N_As at the In0.25Ga0.75As/GaAs(001) interface, 0.78·10¹⁴ at./cm² by r2SCAN meta-GGA -> energy of segregation to the interface from within GaAs -0.19 eV, energy of segregation to the interface from within In0.25Ga0.75As 0.01 eV, shift in band alignment of In0.25Ga0.75As with respect to GaAs 0.01 eV
substitutional Al on the Si site at the Ti3SiC2(0001)/4H-SiC(0001) interface, 3.05·10¹⁴ at./cm² by HSE06 hybrid DFT (remark: the reference site may not be converged; a lone dopant may differ; an idealized interface; the same calculation in r2SCAN failed its lab check on Si and Ge) -> segregation energy from bulk 4H-SiC -1.13 eV, energy of segregation to the interface from within Ti3SiC2 0.29 eV, partition energy, bulk Ti3SiC2 minus bulk 4H-SiC -1.42 eV
S_Si at the NiSi(212)/Si(001) interface, 1.69·10¹⁴ at./cm² by r2SCAN meta-GGA (remark: the contact is strongly strained; a lone dopant may differ; an idealized interface; this method failed its lab check) -> energy of segregation to the interface from within NiSi -1.14 eV
interstitial F at the SiO2/Si(001) interface, abrupt model, 1.69·10¹⁴ at./cm² by r2SCAN meta-GGA (remark: another sort of site lies lower; an idealized interface; this method failed its lab check) -> E(impurity at interface) − E(impurity in bulk Si) -1.51 eV
Pt in place of Ni at the interface of NiSi2(111) on Si(111), type B, 1.95×10¹⁴ per cm² by HSE06 hybrid DFT (remark: an idealized interface; the same calculation in r2SCAN failed its lab check) -> energy of segregation to the interface from within NiSi2 -0.12 eV, n-SBH shift relative to the undoped interface -0.01 eV
interfacial Zr_Pt in PtSi(001)/Si(001), 0.84·10¹⁴ at./cm² by r2SCAN meta-GGA (remark: an idealized interface; this method failed its lab check) -> energy of segregation to the interface from within PtSi -1.61 eV
B in place of Ge or Si at the interface of C49-TiSi2(010) on Si0.5Ge0.5(001), 0.81×10¹⁴ per cm² by r2SCAN meta-GGA (remark: another sort of site lies lower; the reference site may not be converged; an idealized interface; this method failed its lab check) -> energy of segregation to the interface from within Si0.5Ge0.5 -0.33 eV, impurity segregation energy at the interface with respect to the C49-TiSi2 bulk 0.31 eV
P_Si at the TiSi(111)/Si(001) interface, 1.12·10¹⁴ at./cm² by r2SCAN meta-GGA (remark: the reference site may not be converged; an idealized interface; this method failed its lab check) -> E(impurity at interface) − E(impurity in bulk Si) -1.21 eV, energy of segregation to the interface from within TiSi -0.36 eV, partition energy ΔE_part (TiSi − Si) -0.85 eV
Zr-for-Ti substitution at the Ti5Si3/Si interface, Ti5Si3(10-11) ∥ Si(001), 0.56·10¹⁴ at./cm² by r2SCAN meta-GGA (remark: the contact is strongly strained; an idealized interface; this method failed its lab check) -> energy of segregation to the interface from within Ti5Si3 -0.32 eV
H_i at the C49-TiSi2(010)/Si0.5Ge0.5(001) interface, 1.62·10¹⁴ at./cm² by r2SCAN meta-GGA (remark: an idealized interface; this method failed its lab check) -> energy of segregation to the interface from within Si0.5Ge0.5 -1.75 eV, impurity segregation energy at the interface with respect to the C49-TiSi2 bulk -1.05 eV, dopant partitioning energy, C49-TiSi2 relative to Si0.5Ge0.5 -0.70 eV, n-SBH shift relative to the undoped interface 0.01 eV
Hf incorporated on Ge or Si sites at the SiO2/Si0.75Ge0.25(001) heterojunction interface, 1.66·10¹⁴ at./cm² by r2SCAN meta-GGA (remark: a lone dopant may differ; an idealized interface; this method failed its lab check) -> energy of segregation to the interface from within Si0.75Ge0.25 -3.55 eV, ΔV_dopant (electron energy, SiO2 − Si0.75Ge0.25) -0.03 eV
Li_i at the Si0.5Ge0.5/Si(001) heterointerface, 1.69·10¹⁴ at./cm² by r2SCAN meta-GGA (remark: the alloy is an ordered stand-in) -> E(impurity at interface) − E(impurity in bulk Si) -0.05 eV, energy of segregation to the interface from within Si0.5Ge0.5 -0.01 eV, partition energy ΔE_part (Si0.5Ge0.5 − Si) -0.05 eV
Se in place of Si at the interface of NiSi2(111) on Si(111), type B, 1.95×10¹⁴ per cm² by HSE06 hybrid DFT (remark: an idealized interface; the same calculation in r2SCAN failed its lab check) -> E(impurity at interface) − E(impurity in bulk Si) -1.23 eV, energy of segregation to the interface from within NiSi2 -1.31 eV, partition energy ΔE_part (NiSi2 − Si) 0.08 eV, n-SBH shift relative to the undoped interface -0.50 eV
substitutional P at the SiO2/Si(111) interface, Si site, abrupt interface model, 1.95·10¹⁴ at./cm² by HSE06 hybrid DFT (remark: an idealized interface; this method failed its lab check) -> E(impurity at interface) − E(impurity in bulk Si) -0.27 eV
interstitial Na at the SiO2/Si(111) interface, abrupt model, 1.95·10¹⁴ at./cm² by r2SCAN meta-GGA (remark: a lone dopant may differ; an idealized interface; this method failed its lab check) -> E(impurity at interface) − E(impurity in bulk Si) -2.42 eV
As_Ge at the PdGe(001)/Ge(111) interface, 1.2·10¹⁴ at./cm² by r2SCAN meta-GGA (remark: the reference site may not be converged; an idealized interface; this method failed its lab check) -> E(impurity at interface) − E(impurity in bulk Ge) -1.02 eV, energy of segregation to the interface from within PdGe -0.57 eV, partition energy ΔE_part (PdGe − Ge) -0.45 eV